First-principles data

crystal & space group & case & method & remark & result \\
\hline
atomic C adsorbed on Al-terminated γ-TiAl(110) & - & - & rev-vdW-DF2 & - & Bader net charge Q$_{ads}$ -2.17 e; ΔΦ upon adsorption (1 adsorbate per 1.37 nm²) -0.03 eV; largest harmonic frequency of the adsorbed species 596 cm-1 \\
otherwise H-passivated Si(001)-2×1 surface with rebonded SB steps & - & reaction SiH3* + H* → SiH2* + H2(g) (elimination from an adsorbed fragment; the group's H leaves with the other site's H) at two neighbouring rebonded atoms at a step's foot (Si-SiH3 and Si-H), lateral cell area of 4.73 nm² & r²SCAN+rVV10 & - & zero-point vibrational energy correction to the barrier height -0.11 eV; zero-point energy correction to the reaction energy to the separated products -0.15 eV \\
H$_2$ adsorbed on the clean RuAl(110) surface & - & adsorbed as the whole molecule, 1.00 per square nanometre & vdW-DF2 & the same calculation in r2SCAN+rVV10 missed its lab check; partly dissociated, with a bond stretched by over 18% & adsorption energy E$_{ads}$ (negative = exothermic) -0.35 eV \\
amorphous In2O3 & - & In atom (bonded to 5 O at 2.10 to 2.18 Å), defect-free, quenched sample 4 & r²SCAN with semicore states & such values missed their lab check, which had only other elements; a learned potential made the glass; the sign means little, as η is near 1 & ¹¹⁵In quadrupolar coupling constant C_Q 192 MHz \\
Cu2O(100) with 5.6 bridging OH per nm² (a model of copper's native oxide) & - & reaction Hf(MeCp)2Me(OMe) → Hf(MeCp)2(OMe)* + Me* (Hf(MeCp)2Me(OMe) = methoxo(methyl)bis(methylcyclopentadienyl)hafnium), 1.43 nm² cell, gas at 10 Pa & transition-state theory on r²SCAN+rVV10 & this method missed its lab check on sticking probabilities; the product can fall back, so it assumes a further step that takes 1 s; with estimated vibrations & log10 of the net turnover frequency in s⁻¹ at 150 °C, neglecting competing reactions -3.2; log10 of the net turnover frequency in s⁻¹ at 250 °C, neglecting competing reactions -3.6; log10 of the net turnover frequency in s⁻¹ at 350 °C, neglecting competing reactions -5.5; log10 of the net turnover frequency in s⁻¹ at 450 °C, neglecting competing reactions -7.1 \\
aqueous conversion of [Co(H3SiO4)2(H2O)4] (octahedral, quartet, ligand bound by 2 O, protonated at O ×6) to [Co(H3SiO4)2(H2O)2] (tetrahedral, quartet, ligand bound by 2 O, protonated at O ×6) & - & balanced by liquid water; ligand, in any protonation state: silicate & ωB97M-V/SMD//B3LYP-D4 with no outer waters & not checked against measurements & change in standard Gibbs free energy at 25 °C 7.0 kJ mol⁻¹ \\
gas-phase dissociation NiCpH⁻ → NiH⁻ + Cp & - & - & ωB97M-V//ωB97X-D3(BJ) & not checked against measurements; the double hybrid and the other functionals disagree; a ground state's spin is unsure & D(0 K) 3.65 eV \\
CN on S's site in free-standing monolayer 2H-MoS2 & - & - & HSE06 & a lower bound, as the guest's own compounds aren't counted; not checked against measurements & formation energy for q = 0, Mo-rich, with μ_C set by graphite and μ_N by N$_2$ gas 2.48 eV; formation energy for q = 0, S-rich, with μ_C set by graphite and μ_N by N$_2$ gas 3.94 eV \\
gas-phase reaction [InCl2(OMe)]2 → 2 InCl2(OMe) & - & - & ωB97M(2)//PBE0-D3(BJ) & not checked against measurements & dissociation enthalpy at 298 K 241.9 kJ mol⁻¹ \\
beta-N$_4$Si$_3$ & - & Mg$_{\mathrm{Si}}$-O$_{\mathrm{N}}$ associate, charge 0, spin 1/2, on the N site with 3 Si at a mean 1.74 Å, about C1 symmetry, nucleus: Si with 4 N at 1.73 to 1.74 Å, 3.34 Å from the atom with the most spin & r²SCAN on HSE06 geometries & the isotropic part lacks core polarization & isotropic ²⁹Si hyperfine parameter A$_{iso}$ 4.77 MHz; silicon-29 dipolar hyperfine coupling constant (A∥ − A$_{iso}$)/2 -0.49 MHz \\
the reactant complex of the gas-phase reaction Si(OCH3)3(CH2CH2CH3) + SiH3OH → Si(OCH3)2(OSiH3)(CH2CH2CH3) + CH3OH & - & singlet; second reactant: a molecular model of a lone silanol, in its smallest model; surface modeled: silica & ωB97X-D3(BJ) & - & r_Si–O (bond cleaved in the reaction) 1.65 angstrom; Mayer bond index of the Si-O bond that the reaction cleaves 1.10; r_H–O (bond cleaved in the reaction) 0.97 angstrom; Mayer bond index of the H-O bond that the reaction cleaves 0.91; r_Si–O (bond formed during the reaction) 3.66 angstrom; Mayer bond order (MBO) of the Si–O bond created during the reaction 0.00 \\
AlRh & Pm$\bar{3}$m & diffusion of interstitial Cl, exposed to Cl$_2$ at 1 bar, extrapolated from infinite dilution, ignoring compound formation & PBEsol + harmonic transition-state theory on rescaled r²SCAN geometries and vibrations & not checked against measurements; the small cell strains the interstitial, raising its energy; the small cell strains the saddle, raising its energy & base-10 logarithm of the permeability in atoms per meter per second at 100 °C -78.1; base-10 logarithm of the permeability in atoms per meter per second at 400 °C -35.4; base-10 logarithm of the permeability in atoms per meter per second at 800 °C -15.5 \\
polar orthorhombic (Pca21) HfO$_2$ with Si on 6.25% of the cation sites & - & (001) film, equibiaxial strain -2%, one SQS realization, cell contents Hf$_{30}$Si$_2$O$_{64}$ & LDA & not checked against measurements & unit-cell edge length a 5.103 angstrom; lattice parameter b 4.849 angstrom; lattice parameter c 5.043 angstrom \\
Mo(110) slab with a p(2×1) array of O adatoms in threefold-coordinated hollows (½ monolayer) & - & Si atom (bonded to 3 H and N) of intact adsorbed SiH3(NiPr2), surface coverage 0.89 nm⁻² & r²SCAN on r²SCAN+rVV10 geometries & at best metastable, as a reacted form is lower & Si Bader charge (ground state) 2.70 e; atoms-in-molecules (AIM) charge on Si with the core vacancy present and its charge counted 1.85 e; adsorbate Bader electron gain in the core-hole state (overstates charge transfer) 0.51 \\
second transition state in the aqueous oxidation of the Si-Ge bond of SiH(GeH3)(SiH3)-GeH3 (a cluster model of SiGe) by H2O2 & - & 3 further explicit waters, etchant at 1 mol/L, multistep oxidation; at this point: Ge-O forms, Si-Ge breaks, O-O breaks and 2 H transfers & ωB97M-V/SMD//B3LYP-D4 & - & Si(central)–Ge(leaving) Wiberg index 0.61; partial charge on the central Si from IAO population analysis 0.47 e; IAO partial charge of the leaving germanium atom 0.07 e \\
Al$_6$Re & Cmcm & Re$_{\mathrm{Al}}$, site symmetry ..m, mult. 8 & r²SCAN + dilute-defect thermodynamics with r²SCAN vibrations & not checked against measurements & log10 of the equilibrium defect concentration per lattice site at 400 °C in the stoichiometric crystal -20.9; lg c$_d$ at thermal equilibrium, 400 °C, +0.2 at.% Al off stoichiometry, c$_d$ per lattice site -29.1; lg c$_d$ at thermal equilibrium, 400 °C, +0.2 at.% Re off stoichiometry, c$_d$ per lattice site -11.3 \\
4H-CSi & - & La$_{\mathrm{i}}$, in the lowest-energy configuration along its migration path & PBEsol & not checked against measurements & relaxation volume of the defect with charge +3, electron chemical potential at the VBM 25.8 Å3; relaxation volume ΔV$_{rel}$ of the +3 charge state, Fermi energy at the conduction band edge 26.3 Å3 \\
cubic AsB & - & Cu$_{\mathrm{i}}$, defects of charge +1 at 1 × 10²⁰ cm⁻³, no scattering by free electrons or holes & HSE06 (partly with r²SCAN force constants) + T-matrix and Boltzmann transport & the same calculation in r2SCAN missed its lab check on dopants that give free carriers & relative decrease in lattice thermal conductivity κ$_L$ at 300 K 90 %; Δ(1/κ) at 300 K 5.6 m K/kW \\
the reaction Al(Me-amd)(CH3)2* → Al(CH3)2* + Me-amd* on Al-terminated θ-CuAl2(001) & - & Me-amd: N,N'-dimethylacetamidinate & harmonic transition-state theory on r²SCAN+rVV10//rev-vdW-DF2 & the same calculation in rev-vdW-DF2 missed its lab check on barriers & log10(k$_f$/s⁻¹) at 200 °C 5.2; log10(k$_f$/s⁻¹) at 300 °C 6.8; log10(k$_f$/s⁻¹) at 400 °C 7.9; log10 of the reverse rate constant in s⁻¹ at 300 °C, per site at unit coverages 8.9; base-10 logarithm of the reactive sticking coefficient at 300 °C 0.0 \\
NiAs-type BiPt & - & - & r2SCAN & not checked against measurements & spin-summed Fermi surface area 30.9 Å⁻²; average carrier speed at the Fermi level 10.5 ×10⁵ m/s; density of states at the Fermi level 0.439 states/(eV atom) \\
OH-terminated amorphous Ta$_2$O$_5$ (4.7 OH nm⁻²) & - & reaction SiMe3(NMe2) → SiC5H15N(H)* (in which the surface's O-H bond parts, with what it took from the surface in brackets; SiMe3(NMe2) = (dimethylamino)trimethylsilane), 1.27 nm² supercell, gas pressure 10 Pa & transition-state theory on r²SCAN+rVV10 & this method missed its lab check on sticking probabilities; no saddle was found; one patch of a glass that a learned potential made; the product can fall back, so it assumes a further step that takes 1 s; the slab has a lower form & log10 of the net turnover frequency in s⁻¹ at 150 °C, neglecting competing reactions 0.8; log10 of the net turnover frequency in s⁻¹ at 250 °C, neglecting competing reactions -2.1; log10 of the net turnover frequency in s⁻¹ at 350 °C, neglecting competing reactions -4.1; log10 of the net turnover frequency in s⁻¹ at 450 °C, neglecting competing reactions -5.5 \\
amorphous InGaZnO$_4$ with a surface OH concentration of 6.9 per nm² & - & reaction O-H* + O-SiH3* → (O)2SiH2* + H2 (later ligand exchange; following O-H* + SiH3(NiPr2) → O-SiH3* + HNiPr2; the grafted Si is bonded to one O of the surface), lateral cell area of 1.16 nm² & ωB97M-V//r²SCAN+rVV10 & r2SCAN+rVV10 missed its lab check on barriers; a higher saddle may lie on the way; may be largely strain; one patch of a glass that a learned potential made & forward reaction barrier, E$_a$,fwd 1.31 eV; reverse barrier from the adsorbed products 2.10 eV \\
dried amorphous SiO$_2$ with 1.4 × 10¹⁴ free OH/cm² and strained, exposed surface Si & - & reaction GeCl4 → GeCl3* + Cl* (opening one of the surface's Si-O bonds), slab cell with a surface area of 1.45 nm² & r²SCAN+rVV10 & one patch of a glass that a learned potential made; the slab has a lower form & Ge–O separation at the saddle point for the bond that forms 2.25 angstrom; Cl–Si separation at the saddle point for the bond that forms 2.30 angstrom; Ge–Cl separation at the saddle point for the bond that breaks 2.25 angstrom; O–Si separation at the saddle point for the bond that breaks 1.84 angstrom; lower bound on the imaginary frequency along the reaction coordinate at the transition state 68 cm-1 \\
dissociation of adsorbed CH$_3$CH(C)CH$_3$ into adsorbed CH$_3$C(C)CH$_3$ and H on the Al/Ni-terminated NiAl(110) surface & - & - & r²SCAN+rVV10//rev-vdW-DF2 & not checked against measurements & Δ$_r$E for separately adsorbed species 0.04 eV \\
Si2N2O & Cmc21 & vacancy of O, net spin 0 μB at charge 0 and 1 μB at charge -1 & r2SCAN & such values missed their lab check & relaxation energy in charge state 0, from the equilibrium geometry of charge state -1 1.04 eV; S (q = 0, from the q = -1 geometry) 16; effective mode energy in charge state 0, one-dimensional 0/-1 configuration coordinate 58 meV; relaxation energy in charge state -1, from the equilibrium geometry of charge state 0 0.92 eV; S (q = -1, from the q = 0 geometry) 14; effective mode energy in charge state -1, one-dimensional 0/-1 configuration coordinate 58 meV \\
Zr2Ni2Sn & P4/mbm & r2SCAN structure & r2SCAN & - & Sharvin conductance per unit area through the (001) plane 0.716 ×10¹⁵ S/m²; Sharvin conductance per unit area through the (100) plane 0.281 ×10¹⁵ S/m²; Sharvin conductance per unit area through the (110) plane 0.268 ×10¹⁵ S/m²; Sharvin conductance per unit area through the (101) plane 0.656 ×10¹⁵ S/m²; Sharvin conductance per unit area through the (111) plane 0.610 ×10¹⁵ S/m² \\
self-trapped holes (a peroxide at charge +2) in amorphous In-Ga-Zn oxide (In:Ga:Zn = 2:3:1) & - & on atoms within a few Å of an O site at the top of the valence band, originally bonded to Zn at 1.90 Å, Zn at 1.92 Å, In at 2.07 Å, Fermi level at the conduction band minimum, against the perfect film & HSE06 & a learned potential made the glass; not checked against measurements, and a related check on crystals missed; a single hole may be bound too weakly; one site in one model & formation energy in charge state +1 1.94 eV \\
gas-phase reaction MoO$_2$F$_2$ + SiH$_3$N(CH$_3$)$_2$ → MoO$_2$(N(CH$_3$)$_2$)F + SiH$_3$F & - & - & CCSD(T)//ωB97X-D3(BJ) & not checked against measurements & reaction enthalpy ΔH$_r$ (298 K) -74.5 kJ mol⁻¹ \\
monoclinic HfO2 & P21/c & C on O's site next to Lu on Hf's site, charge 0, at a 3-fold site of O, C1 symmetry, local vibrational mode: the only one & PBEsol at r²SCAN's lattice & its lab check passed, but had no case like this & vibrational frequency in the harmonic approximation 897 cm-1 \\
non-crystalline Ga$_2$O$_3$ & - & Ga atom (bonded to 4 O; to 5 O without the defect; 2.47 Å from the defect) at interstitial H (charge +1; as a hydroxyl; nearest metals Ga at 2.4 Å, Ga at 2.5 Å, Ga at 2.5 Å, Ga at 2.7 Å and Ga at 2.8 Å) & r2SCAN & not checked against measurements; a learned potential made the glass; without the cell's charged background, about 0.2 eV higher per unit of positive charge; with the core hole its sign may differ & Ga 1s binding energy shift without final-state effects, relative to the Ga average in the defect-free film 0.63 eV; initial-state Ga 1s core-level shift (CLS) from the same atom's binding energy in the pristine structure 0.21 eV \\
Ru(0001)-supported Sn3 cluster & - & minimum-energy configuration found, non-reacted with the surface & r²SCAN+rVV10 & this method missed its lab check; the program warned about an electronic state & energy per atom to break the cluster up completely into isolated adatoms on the surface 0.14 eV; adatom detachment energy (one atom, final state an isolated adatom) 0.26 eV; E$_b$/n relative to isolated gas-phase atoms (positive = bound) 4.84 eV \\
gas-phase DEA reaction GeClI + e⁻ → GeI⁻ + Cl & - & - & ωB97M-V//ωB97X-D3(BJ) & not checked against measurements & 0 K thermochemical limit for the reaction 2.48 eV \\